Calculated properties

At the RPBE at r²SCAN's lattice level, a nearest-neighbor Si<sub>Al</sub>–B<sub>Al</sub> pair in wurtzite aluminum nitride [P6<sub>3</sub>mc, No. 186] (charge state -1, C1 symmetry) shows a bond length Si-N (the shortest at the defect) of 1.694 Å and a mean distance from B to 3 N neighbours (for the defect's B) of 1.655 Å.
At the PBEsol at r²SCAN's lattice level, a nearest-neighbor Si<sub>B</sub>–S<sub>N</sub> pair in boron nitride (BN) [F-43m, No. 216] (q = 0, point group Cs) (remark: may depend on the cell's size and k-points) shows a bond length Si-N (the shortest at the defect) of 1.657 Å.